Within r²SCAN on HSE06 geometries, a Cl substitutional on C next to a Sc substitutional on Si (ClC–ScSi) in 4H-SiC in P63mc (4H polytype, charge +1, spin 1/2, on the quasi-cubic site of C and the quasi-cubic site of Si, about Cs symmetry, nucleus: C with 4 Si at 1.87 to 1.89 Å, 3.1 Å from the atom with the most spin) (remark: in a test radical the isotropic part was over 25% off the all-electron value) is found to have an isotropic ¹³C hyperfine coupling a of 33.2 MHz and an axial ¹³C hyperfine coupling b (A∥ = a + 2b) of 1.63 MHz.